CuP [Cmcm]; r²SCAN; electrons per atom (filled shells, Cu 3d) 9.7; band centre from the Fermi level (filled shells, Cu 3d) -3.62 eV; electrons per atom (filled shells, P 3p) 3.8; band centre from the Fermi level (filled shells, P 3p) -4.81 eV
La2O2(CN2) [P63/mmc]; HSE; calculated least direct gap 5.06 eV; calculated band gap with spin-orbit coupling 5.03 eV
LiSiF₅ [C2/c]; r²SCAN; electron mass (at 15° from c) 0.64 m_e; electron mass (at 15° from the normal to the bc plane) 0.68 m_e; electron mass (along b) 0.71 m_e
Sr₂YCu₂AlO₇ [Ima2]; r²SCAN; electron mass (along c) 0.70 m_e; electron mass (along b) 0.70 m_e
Pd₂PtGa [Fmmm]; r²SCAN; nearest neighbours (Pd–Ga) 2.52 Å; nearest neighbours (Pt–Ga) 2.53 Å
Ca₂AgNi₂V₃O₁₂ [I4₁/acd]; HSE; calculated least direct gap 3.56 eV
CuMg₅Cl₁₂ [C2/m]; r²SCAN+U+rVV10; site moments (Cu) 0.62 μB
TaNb₁₄Au [P4/mmm]; r²SCAN; elastic constant (C11) 276 GPa; elastic constant (C12) 135 GPa; elastic constant (C13) 135 GPa; elastic constant (C33) 278 GPa; elastic constant (C44) 48.3 GPa; elastic constant (C66) 49.7 GPa
LaSc₃Au₂ [Pmc2₁]; r²SCAN; states at the Fermi level per eV per atom of its element (La 5d) 1.00; states at the Fermi level per eV per atom of its element (La 4f) 0.12; states at the Fermi level per eV per atom of its element (Sc 3d) 0.90; states at the Fermi level per eV per atom of its element (Au 5d) 0.072
Ca₃Pd₂Pt₇ [R3̄m]; r²SCAN; states at Fermi level with spin-orbit coupling 0.50 per eV per atom
TlGeVCl₆ [P312]; HSE; sizes of the largest moments within atomic spheres (V) 1.76 μB
NaTlPaCl₆ [P3̄1c]; r²SCAN+rVV10; other spins edge below the valence band top 2.16 eV; other spins edge above the conduction band bottom 0.35 eV
Ca₂RuF₈ [C2/m]; r²SCAN; net moment 0.00 μB per atom
Dy2Se3 [Pnma]; r²SCAN; distance to the next valence band 0.23 eV
K₂NaAlH₆ [Fm3̄m]; r²SCAN; electrons per atom (filled shells, K 3p) 6.0; band centre from the valence band top (filled shells, K 3p) -13.10 eV; electrons per atom (filled shells, Al 3p) 2.2; band centre from the valence band top (filled shells, Al 3p) -2.62 eV; electrons per atom (filled shells, H 1s) 1.4; band centre from the valence band top (filled shells, H 1s) -1.94 eV
Sr₃B₂N₄ [P2₁2₁2₁]; r²SCAN; mean electron mass 0.47 electron masses